Computed values

crystal  space group  system  method  remark  result
CaGe4O9  No. 5  point defect F(O), 4c site (0.22, 0.67, 0.4), most favorable growth conditions for this defect  r²SCAN with HSE06 band edges  -  formation energy in the +1 charge state with the Fermi level at the valence band maximum -2.38 eV; formation energy in the -1 charge state with the Fermi level at the valence band maximum 5.36 eV
Li2O  Pnma  N on O's site, in the growth that favours it most  r²SCAN with HSE06 band edges  -  formation energy in the +3 charge state with the Fermi level at the valence band maximum -0.68 eV; formation energy in the +2 charge state with the Fermi level at the valence band maximum -0.77 eV; formation energy in the +1 charge state with the Fermi level at the valence band maximum 0.05 eV; formation energy in the 0 charge state with the Fermi level at the valence band maximum 1.42 eV; formation energy in the -1 charge state with the Fermi level at the valence band maximum 4.10 eV
K2NiF4-type Ca2GeO4  No. 139  point defect H(i), in the growth regime where the defect forms most readily  r²SCAN with HSE06 band edges  -  formation energy in the +1 charge state with the Fermi level at the valence band maximum -1.30 eV; formation energy in the -1 charge state with the Fermi level at the valence band maximum 5.65 eV
In3AlSb4  I-42m  Er on In's site, site 2a at 0 0 0, in the growth that favours it most  r²SCAN+rVV10 with HSE06 band edges  -  formation energy in the 0 charge state with the Fermi level at the valence band maximum 1.61 eV; formation energy in the -1 charge state with the Fermi level at the valence band maximum 3.26 eV
BiGa2S4  P4/nnc  N on S's site, in the growth that favours it most  r²SCAN with HSE06 band edges  -  formation energy in the +1 charge state with the Fermi level at the valence band maximum 2.28 eV; formation energy in the 0 charge state with the Fermi level at the valence band maximum 2.91 eV; formation energy in the -1 charge state with the Fermi level at the valence band maximum 3.69 eV
Ga2CuAsS2  No. 119  point defect N(S), in the growth regime where the defect forms most readily  r²SCAN with HSE06 band edges  further charges may be stable  formation energy in the 0 charge state with the Fermi level at the valence band maximum 2.29 eV; formation energy in the -1 charge state with the Fermi level at the valence band maximum 2.85 eV
BaMg5Bi4  P-3m1  La on Ba's site, in the growth that favours it most  r²SCAN+rVV10 with HSE06 band edges  -  formation energy in the +1 charge state with the Fermi level at the valence band maximum -0.58 eV; formation energy in the 0 charge state with the Fermi level at the valence band maximum 0.01 eV
GaSc3O6  No. 148  point defect H(i), in the growth regime where the defect forms most readily  r²SCAN with HSE06 band edges  -  formation energy in the +1 charge state with the Fermi level at the valence band maximum -1.77 eV; formation energy in the -1 charge state with the Fermi level at the valence band maximum 6.22 eV
stannite-type GaZn2CuS4  -  point defect Fe(Zn), in the growth regime where the defect forms most readily  r²SCAN with HSE06 band edges  further charges may be stable  formation energy in the +1 charge state with the Fermi level at the valence band maximum -0.60 eV; formation energy in the 0 charge state with the Fermi level at the valence band maximum 0.12 eV; formation energy in the -1 charge state with the Fermi level at the valence band maximum 2.30 eV
WSr3O6  No. 148  point defect Li(Sr), in the growth regime where the defect forms most readily  r²SCAN with HSE06 band edges  -  formation energy in the +1 charge state with the Fermi level at the valence band maximum 1.48 eV; formation energy in the 0 charge state with the Fermi level at the valence band maximum 1.65 eV; formation energy in the -1 charge state with the Fermi level at the valence band maximum 3.25 eV
SnCa2O4  No. 55  point defect F(O), 4h position, fractional coordinates 0.14, 0.81, 0.5, optimal growth conditions for forming this defect  r²SCAN with HSE06 band edges  -  formation energy in the +1 charge state with the Fermi level at the valence band maximum -2.33 eV; formation energy in the -1 charge state with the Fermi level at the valence band maximum 6.00 eV
In2ZnTeSe3  No. 1  point defect V(In), Wyckoff position 1a at (0.49, 0.52, 0.0), chemical potentials most favourable to the defect  r²SCAN+rVV10 with HSE06 band edges  further charges may be stable  formation energy in the -3 charge state with the Fermi level at the valence band maximum 5.80 eV